{"compound": "barium lanthanum indium sulfide Ba2LaInS5", "space_group": "Cmc2_1", "method": "r2SCAN+rVV10", "mean Ba on-site force constant [N/m]": 74, "mean La on-site force constant [N/m]": 136, "mean In on-site force constant [N/m]": 142, "mean S on-site force constant [N/m]": 91}
{"compound": "yttrium bismuth tin oxide YBiSn2O7", "space_group": "Imma", "system": "conduction electrons", "method": "r2SCAN with spin–orbit coupling", "thermoelectric power at 900 K and a carrier density of 1e+18 cm⁻³ [μV K⁻¹]": -627, "thermoelectric power at 900 K and a carrier density of 1e+19 cm⁻³ [μV K⁻¹]": -430, "thermoelectric power at 900 K and a carrier density of 1e+20 cm⁻³ [μV K⁻¹]": -243, "thermoelectric power at 900 K and a carrier density of 1e+21 cm⁻³ [μV K⁻¹]": -95}
{"compound": "GeSiON2", "space_group": "P2_1", "method": "r²SCAN", "powder SHG coefficient [pm/V]": 1.57, "largest second-harmonic generation d coefficient for all-parallel polarisations [pm/V]": 2.66, "Miller coefficient [pm/V]": 0.103}
{"compound": "ZrZn", "space_group": "Pm-3m", "method": "HSE06 with spin–orbit coupling", "σ/τ (undoped, 300 K) [×10¹⁸ per Ω m s]": 81, "σ/τ (undoped, 600 K) [×10¹⁸ per Ω m s]": 92, "σ/τ (undoped, 900 K) [×10¹⁸ per Ω m s]": 110}
{"compound": "scandium aluminum vanadium oxide Sc2AlVO6", "space_group": "R3", "method": "r2SCAN+U", "mean Sc on-site force constant [N/m]": 252, "mean Al on-site force constant [N/m]": 274, "mean V on-site force constant [N/m]": 325, "mean O on-site force constant [N/m]": 212}
{"compound": "BiGeTe3", "space_group": "P-31m", "method": "r2SCAN+rVV10", "root mean square atomic displacement (Bi, ∥ c, 298 K) [Å]": 0.167, "r.m.s. amplitude of thermal vibration of Bi transverse to the c-axis at T = 298 K [Å]": 0.126, "root mean square atomic displacement (Ge, ∥ c, 298 K) [Å]": 0.138, "r.m.s. amplitude of thermal vibration of Ge transverse to the c-axis at T = 298 K [Å]": 0.120, "root mean square atomic displacement (Te, ∥ c, 298 K) [Å]": 0.140, "r.m.s. amplitude of thermal vibration of Te transverse to the c-axis at T = 298 K [Å]": 0.131}
{"compound": "MnCo2 intermetallic", "space_group": "P-3m1", "method": "r²SCAN", "√⟨u²⟩ per Cartesian component for Mn at 0 K [Å]": 0.039, "√⟨u²⟩ per Cartesian component for Co at 0 K [Å]": 0.039}
{"compound": "strontium indium arsenide Sr3In2As4", "space_group": "C2/c", "system": "at 600 K", "method": "r2SCAN+rVV10", "third-order force as a percentage of the second-order force for classical thermal displacements": 27, "four-phonon percentage of the total scattering rate of heat-carrying phonons": 23, "coherences' conductivity κ_C as a percentage of total lattice thermal conductivity": 37}